First-principles data

decomposition of adsorbed Mo(HCl)NCl2 to adsorbed MoNCl2 and HCl over the Mo/N-terminated (001) surface of β-Mo2N by optB88-vdW//rev-vdW-DF2 (remark: the same calculation in rev-vdW-DF2 missed its lab check; a bond is so stretched that an adsorbate may be little more than its pieces) -> forward barrier Ea,fwd, referenced to the adsorbed reactant 0.07 eV
hcp Ru(0001) / 4 atomic planes of bcc Ta(110) / hcp Ru(0001) junction, bottom/middle/top, surface cell ratio 11:9:11, ε_max = 0.1%, in-plane rotation of close-packed rows between adjacent crystals 5° (lower interface), 5° (upper interface) by DFT-PBEsol (remark: the same calculation in r2SCAN missed its lab check; an idealized interface) -> work of adhesion between the tantalum and the upper ruthenium 5.50 J/m^2